{"formula": "bare θ-TaN(0001), ending in Ta", "case": "ordered monolayer of the carboxylic acid C11H5F17O2 (R-COOH → RCOO* + ½ H2, R = 1H,1H,2H,2H-perfluorodecyl), 2.69 molecules per square nanometre, with 1 in the computational cell", "xc": "BEEF-vdW on rev-vdW-DF2 geometries", "remark": "this kind of calculation missed its lab check; such changes were mostly too negative; a carboxylate has bent over, and binds through its carbon too", "change in work function after coating (Δφ) [eV]": -0.96}